compound & system & theory & remark & result \\
\hline
amorphous HfO$_{2}$ surface bearing 6.7 OH groups per nm² & reaction O-H* + InMe3 → O-InMe2* + CH4 (InMe3 = trimethylindium) at a full inhibitor layer of aniline (bound by aniline + OH* → C6H6N* + H2O; 4.2 per nm²), less one molecule per cell,, 1.19 nm² supercell & ωB97M-V//r2SCAN+rVV10 & not checked against measurements; one patch of a glass that a learned potential made & TS energy relative to separated reactants -0.37 eV; ΔE‡ (from the adsorbed state) 0.51 eV; transition-state destabilization by the inhibitor (positive if raised), inhibited minus uninhibited surface at their respective best sites 0.22 eV; energy change of reaction from isolated reactants to adsorbed products -2.20 eV; reaction energy from the separated reactants to the separated products -1.98 eV \\
clean W(110) surface & reaction Si2Cl6 → Si2Cl5* + Cl* at a full inhibitor layer of butanethiol (bound by BuSH → C4H9S* + ½ H2; 6.1 per nm²), 1.48 nm² supercell & r2SCAN+rVV10 & not checked against measurements; from a constrained structure, not a true saddle; the inhibitors move aside, over an unknown barrier & TS energy relative to separated reactants 6.53 eV; ΔE‡ (from the adsorbed state) 6.86 eV; transition-state destabilization by the inhibitor (positive if raised), inhibited minus uninhibited surface at their respective best sites 7.24 eV \\